At the r2SCAN level, Ir self-diffusion along the coincidence interface of Ir(111) with Ti-terminated TiN(111) (matched at 16:13 surface cells, rotated by 13.9°, TiN strained by 0.8% and 0.8%) (remark: this method missed its lab check; an idealized interface) shows a self-interstitial migration barrier along [-101] (Ir) of 2.72 eV and a self-interstitial migration barrier along [1-21] (Ir) of 2.72 eV.